DFT results

The (11-20) surface of Ag2LiCl2Br (space group P3m1) (3.8 Å film) was studied in LAK, where its E_vac − E_VBM equals 6.6 eV.
Al2As2In2PSb (space group No. 6) was studied in r2SCAN, where its length of lattice vector a equals 5.926 Å, its length of lattice vector b equals 4.198 Å, its c lattice constant equals 8.444 Å and its lattice parameter β (conventional cell) equals 90.30 °.
Within HSE06@PBE, rutile zinc fluoride(001) (space group No. 136) (6.3 Å thick film) is found to have a calculated direct gap Eg,dir of 6.356 eV. Experimentally, bulk ZnF2 (P42/mnm) has a band gap of 7.0 eV.
Within HSE03, substitutional Ti on the Sc site in elpasolite cesium sodium scandium chloride (1 out of 4) (remark: doubtful) is found to have a calculated largest energy gap near the Fermi level of 2.485 eV.
Within PBE+D3(BJ), substitutional Sr on the La site in 2H-lanthanum dibromide (1 out of 8) is found to have a substitutional energy of -0.4 eV.
AuCu2Sc3Si3 (space group No. 38) was studied in PBE, where its electronic density of states near the Fermi level (within about 0.4 eV) equals 0.259 states/eV per atom and its alloy formation enthalpy from the P31m parent compounds ScCuSi and ScAuSi equals -4.830 meV atom⁻¹.
Pb4SnTe4S (space group C2/m) was studied in PBEsol, where its alloy formation enthalpy from the C2/m parent compounds Pb4SnTe5 and Pb4SnS5 equals 13.07 meV atom⁻¹.
2H-silicon carbide (space group No. 186) was studied in HSE03, where its calculated band gap equals 2.9 eV. In experiments on SiC (P63mc), the band gap is 3.2 eV (2H).